perovskite SrTiO3 with 1 Zr for Ti in 4 formula units, (110) film at 0% biaxial strain, space group P1, pseudocubic axes a ≤ b | DFT-LDA (remark: the same calculation in r2SCAN+rVV10 missed its lab check; for one orientation of the dopants; the cell is polar, so this may be a frozen ferroelectric's response; r2SCAN+rVV10 missed a lab check of how strain shifts anatase's soft mode; omits the quantum motion that keeps real SrTiO3 non-polar) | soft-mode frequency along a: 113 cm-1 | soft-mode frequency along b: 35 cm-1 | soft-mode frequency along c: 148 cm-1 | soft-mode share of the ionic permittivity along a: 0.11 | soft-mode share of the ionic permittivity along b: 0.20 | soft-mode share of the ionic permittivity along c: 0.11
perovskite SrSnO3, (001) film at 0% biaxial strain, space group Pnma, pseudocubic axes a ≤ b | DFT (PBEsol) (remark: the same calculation in r2SCAN+rVV10 missed its lab check; r2SCAN+rVV10 missed a lab check of how strain shifts anatase's soft mode) | soft-mode frequency along a: 150 cm-1 | soft-mode frequency along b: 119 cm-1 | soft-mode frequency along c: 150 cm-1 | soft-mode share of the ionic permittivity along a: 0.12 | soft-mode share of the ionic permittivity along b: 0.12 | soft-mode share of the ionic permittivity along c: 0.12
anatase-phase TiO2 in which 1 Mg and 2 Ta replace Ti atoms in a cell of 16 formula units, space group P-4m2, lowest-energy configuration sampled, fully relaxed at zero pressure, a ≤ b in the parent anatase frame | DFT-LDA (remark: the same calculation in r2SCAN+rVV10 missed its lab check) | soft-mode frequency along a: 250 cm-1 | soft-mode frequency along b: 250 cm-1 | soft-mode frequency along c: 329 cm-1 | soft-mode share of the ionic permittivity along a: 0.45 | soft-mode share of the ionic permittivity along b: 0.45 | soft-mode share of the ionic permittivity along c: 0.40
anatase-type TiO2 doped with 1 Ti-site Y and 1 O-site F per 16 formula units, lowest-energy configuration found, zero stress, space group Pm, axes of the ideal anatase cell with a ≤ b | DFT-LDA (remark: the same calculation in r2SCAN+rVV10 missed its lab check; the cell is polar, so this may be a frozen ferroelectric's response; its symmetry isn't settled) | soft-mode frequency along a: 18 cm-1 | soft-mode frequency along b: 46 cm-1 | soft-mode frequency along c: 315 cm-1 | soft-mode share of the ionic permittivity along a: 0.32 | soft-mode share of the ionic permittivity along b: 0.24 | soft-mode share of the ionic permittivity along c: 0.21
Ruddlesden-Popper Sr4Ti3O10, (001) film at -2% biaxial strain, space group Cmce, the ideal Ruddlesden-Popper cell's axes a ≤ b | DFT-LDA (remark: the same calculation in r2SCAN+rVV10 missed its lab check; r2SCAN+rVV10 missed a lab check of how strain shifts anatase's soft mode) | soft-mode frequency along a: 158 cm-1 | soft-mode frequency along b: 158 cm-1 | soft-mode frequency along c: 207 cm-1 | soft-mode share of the ionic permittivity along a: 0.22 | soft-mode share of the ionic permittivity along b: 0.22 | soft-mode share of the ionic permittivity along c: 0.30
rutile TiO2 supercell (8 formula units) containing 1 oxygen vacancy and 1 Mg substituting for Ti, most stable candidate in the search, (101) layer of P1 symmetry locked in plane to the MoO2 lattice, rutile prototype axes | DFT-LDA (remark: the same calculation in r2SCAN+rVV10 missed its lab check; for one orientation of the dopants; the cell is polar, so this may be a frozen ferroelectric's response; r2SCAN+rVV10 missed a lab check of how strain shifts anatase's soft mode; undoped rutile TiO2 comes out much too soft) | soft-mode frequency along a: 81 cm-1 | soft-mode frequency along b: 85 cm-1 | soft-mode frequency along c: 60 cm-1 | soft-mode share of the ionic permittivity along a: 0.30 | soft-mode share of the ionic permittivity along b: 0.24 | soft-mode share of the ionic permittivity along c: 0.13
perovskite SrTiO3, (110) film at 0% biaxial strain, space group R3c, pseudocubic axes a ≤ b | DFT (PBEsol) (remark: the same calculation in r2SCAN+rVV10 missed its lab check; functionals disagree on how polar it is; the cell is polar, so this may be a frozen ferroelectric's response; its symmetry isn't settled; r2SCAN+rVV10 missed a lab check of how strain shifts anatase's soft mode; omits the quantum motion that keeps real SrTiO3 non-polar) | soft-mode frequency along a: 27 cm-1 | soft-mode frequency along b: 23 cm-1 | soft-mode frequency along c: 23 cm-1 | soft-mode share of the ionic permittivity along a: 0.23 | soft-mode share of the ionic permittivity along b: 0.13 | soft-mode share of the ionic permittivity along c: 0.42
(In + Sb)-doped rutile TiO2 (8-f.u. cell, Ti sites substituted with 1 In and 1 Sb), minimum-energy configuration among those examined, no residual stress, sp. gr. Cm, rutile parent-cell axes (a ≤ b) | DFT-LDA (remark: the same calculation in r2SCAN+rVV10 missed its lab check; the cell is polar, so this may be a frozen ferroelectric's response; undoped rutile TiO2 comes out much too soft) | soft-mode frequency along a: 78 cm-1 | soft-mode frequency along b: 78 cm-1 | soft-mode frequency along c: 98 cm-1 | soft-mode share of the ionic permittivity along a: 0.17 | soft-mode share of the ionic permittivity along b: 0.17 | soft-mode share of the ionic permittivity along c: 0.36
perovskite BaTiO3 with 4 Sn for Ti in 8 formula units, one quasi-random cell, stress-free, space group Cc, pseudocubic axes a ≤ b ≤ c | DFT-LDA (remark: the same calculation in r2SCAN+rVV10 missed its lab check; the cell is polar, so this may be a frozen ferroelectric's response) | soft-mode frequency along a: 228 cm-1 | soft-mode frequency along b: 219 cm-1 | soft-mode frequency along c: 219 cm-1 | soft-mode share of the ionic permittivity along a: 0.36 | soft-mode share of the ionic permittivity along b: 0.16 | soft-mode share of the ionic permittivity along c: 0.16
anatase-phase TiO2 in which 1 Be and 2 Sb replace Ti atoms in a cell of 8 formula units, lowest-energy configuration found, zero stress, space group P1, axes of the ideal anatase cell with a ≤ b | r2SCAN+rVV10 (remark: this method missed its lab check) | soft-mode frequency along a: 295 cm-1 | soft-mode frequency along b: 125 cm-1 | soft-mode frequency along c: 267 cm-1 | soft-mode share of the ionic permittivity along a: 0.22 | soft-mode share of the ionic permittivity along b: 0.25 | soft-mode share of the ionic permittivity along c: 0.11
anatase-type TiO2 with Zr occupying 1 of the Ti sites in 16 formula units, fully optimized at 0 GPa, space group P-4m2, anatase prototype axes, a ≤ b | DFT-LDA (remark: the same calculation in r2SCAN+rVV10 missed its lab check) | soft-mode frequency along a: 240 cm-1 | soft-mode frequency along b: 240 cm-1 | soft-mode frequency along c: 333 cm-1 | soft-mode share of the ionic permittivity along a: 0.57 | soft-mode share of the ionic permittivity along b: 0.57 | soft-mode share of the ionic permittivity along c: 0.58
rutile-structured TiO2, coherent (001) epilayer on RhO2, P42/mnm symmetry, axes referred to the ideal rutile cell, a ≤ b | r2SCAN+rVV10 (remark: this method missed its lab check; r2SCAN+rVV10 missed a lab check of how strain shifts anatase's soft mode; undoped rutile TiO2 comes out much too soft) | soft-mode frequency along a: 146 cm-1 | soft-mode frequency along b: 146 cm-1 | soft-mode frequency along c: 141 cm-1 | soft-mode share of the ionic permittivity along a: 0.96 | soft-mode share of the ionic permittivity along b: 0.96 | soft-mode share of the ionic permittivity along c: 1